{"compound": "CaAg2SiSe4", "space_group": "I222, No. 23", "method": "r²SCAN+rVV10", "bulk/shear modulus ratio": 3.57, "speed of sound (longitudinal) [km/s]": 3.41, "transverse sound velocity [km/s]": 1.54, "average sound velocity [km/s]": 1.74, "TD [K]": 180, "glass limit of κ_lat [W/mK]": 0.44}
{"compound": "Ba2SrTe3", "space_group": "Immm, No. 71", "method": "r²SCAN+rVV10", "bulk/shear modulus ratio": 1.70, "speed of sound (longitudinal) [km/s]": 3.46, "transverse sound velocity [km/s]": 1.99, "average sound velocity [km/s]": 2.21, "TD [K]": 190, "glass limit of κ_lat [W/mK]": 0.35}
{"compound": "Co2AlGe", "space_group": "Fm-3m, No. 225", "method": "r²SCAN", "remark": "metallic, and in good metals electrons carry most of the heat", "bulk/shear modulus ratio": 2.05, "speed of sound (longitudinal) [km/s]": 6.43, "transverse sound velocity [km/s]": 3.49, "average sound velocity [km/s]": 3.90, "TD [K]": 514, "glass limit of κ_lat [W/mK]": 1.5}
{"compound": "FeNi6Al", "space_group": "P4/mmm, No. 123", "method": "r²SCAN", "remark": "metallic, and in good metals electrons carry most of the heat", "bulk/shear modulus ratio": 1.95, "speed of sound (longitudinal) [km/s]": 6.48, "transverse sound velocity [km/s]": 3.58, "average sound velocity [km/s]": 3.99, "TD [K]": 535, "glass limit of κ_lat [W/mK]": 1.5}
{"compound": "LaBiTe", "space_group": "Pnma", "method": "r²SCAN+rVV10", "bulk/shear modulus ratio": 1.68, "speed of sound (longitudinal) [km/s]": 3.52, "transverse sound velocity [km/s]": 2.03, "average sound velocity [km/s]": 2.25, "TD [K]": 209, "glass limit of κ_lat [W/mK]": 0.41}
{"compound": "V5CrFe4", "space_group": "P4/mmm", "method": "r²SCAN", "remark": "metallic, and in good metals electrons carry most of the heat", "bulk/shear modulus ratio": 1.10, "speed of sound (longitudinal) [km/s]": 5.91, "transverse sound velocity [km/s]": 3.79, "average sound velocity [km/s]": 4.16, "TD [K]": 530, "glass limit of κ_lat [W/mK]": 1.4}
{"compound": "Ba2Ca2Sb2O", "space_group": "I4/mmm", "method": "r²SCAN+rVV10", "bulk/shear modulus ratio": 1.54, "speed of sound (longitudinal) [km/s]": 4.17, "transverse sound velocity [km/s]": 2.46, "average sound velocity [km/s]": 2.73, "TD [K]": 262, "glass limit of κ_lat [W/mK]": 0.52}
{"compound": "Pu2Pt2In", "space_group": "P4/mbm, No. 127", "method": "r²SCAN", "remark": "metallic, and in good metals electrons carry most of the heat", "bulk/shear modulus ratio": 2.80, "speed of sound (longitudinal) [km/s]": 3.20, "transverse sound velocity [km/s]": 1.57, "average sound velocity [km/s]": 1.77, "TD [K]": 186, "glass limit of κ_lat [W/mK]": 0.44}
{"compound": "PbBiCu4FeS6", "space_group": "Pmc2_1, No. 26", "method": "r²SCAN", "bulk/shear modulus ratio": 2.42, "speed of sound (longitudinal) [km/s]": 4.16, "transverse sound velocity [km/s]": 2.15, "average sound velocity [km/s]": 2.40, "TD [K]": 267, "glass limit of κ_lat [W/mK]": 0.65}
{"compound": "K2PtTe2", "space_group": "Immm", "method": "r²SCAN+rVV10", "bulk/shear modulus ratio": 2.24, "speed of sound (longitudinal) [km/s]": 2.86, "transverse sound velocity [km/s]": 1.52, "average sound velocity [km/s]": 1.69, "TD [K]": 159, "glass limit of κ_lat [W/mK]": 0.33}
{"compound": "rhombohedral aluminum fluoride", "method": "r²SCAN", "bulk/shear modulus ratio": 0.67, "speed of sound (longitudinal) [km/s]": 6.56, "transverse sound velocity [km/s]": 4.63, "average sound velocity [km/s]": 5.02, "TD [K]": 678, "glass limit of κ_lat [W/mK]": 1.8}
{"compound": "Sc2Mo3Ge4", "space_group": "Pnma, No. 62", "method": "r²SCAN", "remark": "metallic, and in good metals electrons carry most of the heat", "bulk/shear modulus ratio": 1.76, "speed of sound (longitudinal) [km/s]": 6.18, "transverse sound velocity [km/s]": 3.51, "average sound velocity [km/s]": 3.91, "TD [K]": 457, "glass limit of κ_lat [W/mK]": 1.1}